Computed values

compound & case & functional & remark & lower limit of log10 of the uptake rate on TiN(100) over that on Si3N4 at 150 °C & lower limit of log10 of the uptake rate on TiN(100) over that on Si3N4 at 250 °C & lower limit of log10 of the uptake rate on TiN(100) over that on Si3N4 at 350 °C & log10 of the TiN(100)/Si3N4 uptake rate ratio, upper limit, at 150 °C & log10 of the TiN(100)/Si3N4 uptake rate ratio, upper limit, at 250 °C & log10 of the TiN(100)/Si3N4 uptake rate ratio, upper limit, at 350 °C \\
\hline
uncovered TiN(100) vs. amorphous Si3N4 functionalized with NH2 at 4.3/nm² and NH at 4.3/nm² & initial uptake of bis(ethylcyclopentadienyl)ruthenium after the inhibitor thiophene (100 Pa; a full layer wherever it stays), precursor pressure at the surface 10 Pa & transition-state theory on rev-vdW-DF2//r2SCAN+rVV10 (no better than guessing on published processes) & this method missed its lab check on sticking probabilities; first steps on ideal surfaces, not a film's selectivity; one patch of a glass that a learned potential made; the limits are for a further step that takes 1 s or no time; the slab has a lower form; this approach missed its lab check on selectivity & 14.8 & 12.1 & 10.2 & 18.7 & 15.2 & 12.9 \\